crystal & space group & method & result \\
\hline
TaRuNiAl intermetallic & #216 & rMS-RPBEl & cell volume per atom 14.0 Å^3/atom \\
SrAg2Te2 & I4/mmm & PET-OMAD-S (machine-learned potential) & ΔHf -0.66 eV atom⁻¹ \\
MoNb2W3 intermetallic & #123 & HISS & bulk modulus 284 GPa \\
MgAg2SiS4 & P-42m & r2SCAN meta-GGA & D_calc 3.807 g cm⁻³; mean nearest-neighbour (NN) spacing 2.283 Å; unit-cell parameter a 5.432 Å; unit-cell edge length c 5.860 Å; mean distance between the silicon site and the 4 closest atoms 2.140 Å \\